| formula | space group | system | functional | average volume per atom [A^3/atom] |
|---|---|---|---|---|
| rhombohedral TaW$_2$N$_3$ | R32 | biaxial ε$_∥$ = +1%, (0001) plane | MACE-MPA-0 (machine-learned potential) | 10.3 |
| trigonal Ba$_2$GeTe$_3$ | P$\bar{3}$m1 | - | DFT (PBE) | 38.1 |
| monoclinic GeSi$_2$N$_4$ | Pm | -1.5% axial strain in the [100] direction | GFN1-xTB (tight binding) | 11.7 |
| trigonal CsAg$_3$O$_2$ | P$\bar{3}$m1 | biaxial ε$_∥$ = -1.6%, (0001) plane | DFT (PBEsol) | 24.4 |